reaction Ru(C6H6)(tmm)* → Ru(C6H6)* + tmm* on Ru(0001) precovered with 7.5 CO per nm², 1.59 nm² cell, tmm: trimethylenemethane; harmonic transition-state theory on optB88-vdW//rev-vdW-DF2 (remark: the same calculation in rev-vdW-DF2 missed its lab check on clean surfaces' barriers; the path may rise further; only an estimate, as no saddle converged; may be too fast, as any rise to the separated fragments isn't counted); log10 k_fwd (s⁻¹) at 200 °C: -31.1; log10 k_fwd (s⁻¹) at 300 °C: -23.6; log10 k_fwd (s⁻¹) at 400 °C: -18.3; log10(sr) at 300 °C, with sr the reactive sticking coefficient without blocking by the layer: -26.7
the reaction Al(CH3CH(CH2)CH3)Cl2* → Al(CH3CH(CH2)CH3)Cl* + Cl* on Al/Ru-terminated RuAl(110); r2SCAN+rVV10//rev-vdW-DF2 (remark: this method puts whole depositions too far uphill; the slab's lower magnetic state isn't used); reaction energy E_rxn, non-interacting separate adsorbates: 0.13 eV
BP (110) surface (F-43m), bulk cleaved between layers separated by 1.60 Å, 19.2 Å slab with B and P in each outermost layer, after relaxation in the 1×1 cell, B lying 1.73 Å inward of the outermost atom; r2SCAN; outward relaxation relative to the bulk-terminated position: 0.01 Å; in-plane shift Δr∥ from the bulk lattice site: 0.01 Å; partial charge from Bader analysis: 0.69 e; d_min(B-P): 1.947 Å
chlorine-terminated rutile TiO2 (110) facet with 2.6 bridging and 2.6 singly coordinated Cl per nm², etch step *TiCl2 + *O + HF(g) + H2O(g) → *TiCl2-F + *O-H + H2O(g), where F is shared with Ti (HF splitting its H-F bond over TiCl2 and O, with H2O as the proton's relay), before the step, one Ti at the site has bonded neighbors O at 1.83, 1.84, 1.96, 2.01 Å and Cl at 2.47, 2.50 Å, simulation cell area 1.15 nm²; r2SCAN+rVV10 (remark: not checked against measurements; includes the strain of a crowded layer; sensitive to the slab's thickness); pre-reaction coadsorption energy of both molecules, negative when bound: -2.33 eV